Calculated properties

CoNiSi2 (Pmm2) | DFT (PBEsol) (remark: doubtful: it includes the strain energy of another functional's geometry) | energy of formation: -0.6 eV/atom
AgCdHf2 (P4mm) | PET-OMAD-S (machine-learned potential) | energy of formation: -0.1 eV/atom
BiCa4Sn (P4mm) | r²SCAN+rVV10 (remark: doubtful: it includes the strain energy of another functional's geometry) | energy of formation: -0.7 eV/atom
ordered AuGa1.75Al0.25 (Amm2) | DFT-LDA (remark: doubtful: it includes the strain energy of another functional's geometry) | energy of formation: -0.3 eV/atom
AlCoNb2S2 (Pm) | PET-OMat-S (machine-learned potential) | energy of formation: -0.6 eV/atom
O4SbTa (Cmmm) | DFT (PBE) (remark: doubtful: it includes the strain energy of another functional's geometry) | energy of formation: -2.0 eV/atom
Al2LaO6Ti (P4/mmm) | DFT (PBE) | energy of formation: -2.8 eV/atom
Si4TaV (P6222) | r2SCAN meta-GGA | energy of formation: -0.4 eV/atom